First-principles data

TS1 (aqueous Si–N cleavage by OH⁻, SiF3-NHSi(CH3)3 cluster model of SiCN), 3 further explicit waters, etchant at 1 mol/L, associative path; at this point: Si-O forms and H transfer / B3LYP-D4/C-PCM / Si-N distance (bond to the leaving group) 1.659 Å / magnitude of the imaginary frequency 66 cm-1 / Si-O distance (forming bond) 2.675 Å / angle between the forming bond and the bond to the leaving group 81 degrees
the third transition state in the aqueous cleavage of the Si-N bond of Si(OH)3-NHSiH3 (a cluster model of silicon nitride) by HF2⁻, no further explicit waters, etchant at 1 mol/L, associative path; at this point: Si-N breaks / B3LYP-D4/C-PCM / Si-N distance (bond to the leaving group) 2.745 Å / magnitude of the imaginary frequency 84 cm-1
fifth transition state in the aqueous cleavage of the Si-N bond of Si(NHSiH3)F2-NHSiH3 (a cluster model of silicon nitride) by two HF, 3 further explicit waters, etchant at 1 mol/L, its parts already together, associative path; at this point: 2 H transfers / B3LYP-D4/C-PCM / Si-N distance (bond to the leaving group) 1.945 Å / magnitude of the imaginary frequency 466 cm-1
sixth intermediate in the aqueous cleavage of the Si-N bond of Si(NHSiH3)(NH2)2-NH2 (a cluster model of silicon nitride) by two HF, 3 further explicit waters, etchant at 1 mol/L, its parts already together, associative path; at this point: adduct / B3LYP-D4/C-PCM / Si-N distance (bond to the leaving group) 1.963 Å